When solid C12H36ClN2SbSi4 (SMILES C[Si](C)(C)[N]([Sb]([Cl])[N]([Si](C)(C)C)[Si](C)(C)C)[Si](C)(C)C) (crystal of discrete molecules packed in P21/c, 4 f.u. in the primitive cell) is calculated with rev-vdW-DF2, the mean Sb-Cl bond length is 2.469 Å, the mean Sb-N bond length is 2.077 Å, the mean Si-N bond length is 1.770 Å, the mean Si-C bond length is 1.884 Å, the shortest Sb···Cl contact between neighbouring molecules is 3.71 Å and the shortest Sb···C contact between neighbouring molecules is 3.74 Å.